Computed values

SevenNet-l3i5 (machine-learned potential) gives Cu6ZnBi (Pmm2) (+1% biaxial strain in the (010) plane) a strain-induced change in total energy of 0.921 meV per atom and a half-trace of the in-plane stress tensor (compression negative) of 1.011 GPa. PET-OMat-S (machine-learned potential) predicts that ScGaO₃ (P6₃/mmc) (+2% biaxial strain in the (0001) plane) has a strain-induced change in total energy of 7.340 meV per atom and a half-trace of the in-plane stress tensor (compression negative) of 4.933 GPa.